DFT results

C diffusion along the Σ7 (321)[-111] symmetric tilt grain boundary in bcc Mo; DFT (r2SCAN) (remark: this method missed its lab check); activation energy including any defect formation (along [-111]) 0.55 eV; activation energy including any defect formation (along [1-45]) 2.73 eV; activation energy in the easiest direction minus the bulk's -0.77 eV; activation energy in the easiest direction minus the bulk's, plus the segregation energy -2.61 eV
S diffusion in the Cu bulk; RPBE+D4 (remark: the same calculation in r2SCAN missed its lab check); activation energy including any defect formation 2.07 eV
Ge transport along the (10-11)/[1-210] symmetric tilt grain boundary in hexagonal close-packed Ru; RPBE (remark: the same calculation in r2SCAN missed its lab check); activation energy including any defect formation (along [1-210]) 3.51 eV; activation energy including any defect formation (along [10-1-2]) 4.13 eV; activation energy in the easiest direction minus the bulk's -0.65 eV; activation energy in the easiest direction minus the bulk's, plus the segregation energy -1.29 eV
grain boundary diffusion of Pt along the Σ5 (310)[001] symmetric tilt grain boundary in fcc Rh; DFT (r2SCAN) (remark: this method missed its lab check; may depend on the cell's width); activation energy including any defect formation (along [001]) 1.62 eV; activation energy in the easiest direction minus the bulk's -1.99 eV; activation energy in the easiest direction minus the bulk's, plus the segregation energy -2.18 eV
Pt diffusion along the Rh(111)/Ti-terminated TiN(111) coincidence interface, matched at 16:13 surface cells, rotated by 13.9°, TiN strained by -0.4% and -0.4%; RPBE (remark: the same calculation in r2SCAN missed its lab check; an idealized interface; metastable, as the host can rebuild around the defect); activation energy including any defect formation (along [-101]) 3.04 eV; activation energy including any defect formation (along [1-21]) 3.04 eV; activation energy in the easiest direction minus the bulk's -0.32 eV; activation energy in the easiest direction minus the bulk's, plus the segregation energy -0.63 eV